Calculated properties

crystal, space group, system, method, remark, result
LiLu2RuO6, P21/c, -1.6% uniaxial strain along [010], HSE, -, lowest zone-center optical phonon frequency (negative if imaginary) 59.64 1/cm
Ta2BP, P63/mmc, -, PET-OMAD-S (machine-learned potential), -, lowest zone-center optical phonon frequency (negative if imaginary) 95.29 1/cm
Ti6N, P-31m, -, GGA-PBEsol, -, lowest zone-center optical phonon frequency (negative if imaginary) 158.3 1/cm
HgGa4P4Se, "R3m, rhombohedral", -, HSE, -, lowest zone-center optical phonon frequency (negative if imaginary) 27.84 1/cm
MgCdZn2O4, I-42m, -, SevenNet-l3i5 (machine-learned potential), -, lowest zone-center optical phonon frequency (negative if imaginary) 109.8 1/cm
Cs2KCo3Se6, C2/m, -2.4% biaxial strain in the (100) plane, r²SCAN, -, lowest zone-center optical phonon frequency (negative if imaginary) 58.75 1/cm
Ti2W, "I4/mmm, tetragonal", +1.5% biaxial strain in the (001) plane, r²SCAN, -, lowest zone-center optical phonon frequency (negative if imaginary) 155.4 1/cm
Zr2NiPb, "P21/m, monoclinic", on the lattice of Zr2NiGe, r²SCAN, -, lowest zone-center optical phonon frequency (negative if imaginary) 64.65 1/cm
ReAlPb, "I4mm, tetragonal", -, GGA-PBEsol, -, lowest zone-center optical phonon frequency (negative if imaginary) 103.8 1/cm
Mn3Pt2, "P4/mmm, tetragonal", +1% uniaxial strain along [100], GGA-PBEsol, not the ground state; doubtful, lowest zone-center optical phonon frequency (negative if imaginary) 50.96 1/cm
HgZn2Te3, P3m1, -, PET-OMAD-S (machine-learned potential), -, lowest zone-center optical phonon frequency (negative if imaginary) 22.91 1/cm
SrHe2TiF6, "Fm-3m, cubic", -, SevenNet-l3i5 (machine-learned potential), -, lowest zone-center optical phonon frequency (negative if imaginary) -171.1 1/cm
Pd2In3, "P-3m1, trigonal", -, HSE03, -, lowest zone-center optical phonon frequency (negative if imaginary) 87.54 1/cm
RbNaNb2O6, "Pm, monoclinic", -, MACE-MPA-0 (machine-learned potential), -, lowest zone-center optical phonon frequency (negative if imaginary) 73.41 1/cm
LaCoP, "I41md, tetragonal", -, r²SCAN, "doubtful: a missing or small moment may come from starting with too little spin, or none", lowest zone-center optical phonon frequency (negative if imaginary) 80.93 1/cm
CdMnCr4Se8, "F-43m, cubic", -, MACE-MPA-0 (machine-learned potential), -, lowest zone-center optical phonon frequency (negative if imaginary) 74.55 1/cm
CdGe2O5, "C2/c, monoclinic", -, r²SCAN, -, lowest zone-center optical phonon frequency (negative if imaginary) 36.09 1/cm; ε∞ (isotropic average) 3.868; directionally averaged long-wavelength refractive index 1.967
CuScSe2, "I-42d, tetragonal", -, r²SCAN, -, lowest zone-center optical phonon frequency (negative if imaginary) 51.09 1/cm
MnAgZnIn, P4mm, -0.75% uniaxial strain along [110], PET-OMat-S (machine-learned potential), doubtful: it relaxed to a cell whose proportions differ from the given one's by over 8%, lowest zone-center optical phonon frequency (negative if imaginary) 66.55 1/cm
YAgAu2, "I4/mmm, tetragonal", -, MACE-MPA-0 (machine-learned potential), -, lowest zone-center optical phonon frequency (negative if imaginary) 64.68 1/cm
Zn6Te5S, "Cm, monoclinic", -, rVV10, -, lowest zone-center optical phonon frequency (negative if imaginary) 27.02 1/cm
GaNbF6, "Fm-3m, cubic", -, r²SCAN, -, lowest zone-center optical phonon frequency (negative if imaginary) -27.85 1/cm
Be2ZnHgS4, "P-42m, tetragonal", +0.5% biaxial strain in the (001) plane, GGA-PBEsol, -, lowest zone-center optical phonon frequency (negative if imaginary) 64.91 1/cm; ε∞ (isotropic average) 6.597; directionally averaged long-wavelength refractive index 2.568; double refraction (ne − no) 0.053
Pd3Zn, "Pm-3m, cubic", -, HSE, -, lowest zone-center optical phonon frequency (negative if imaginary) 132.1 1/cm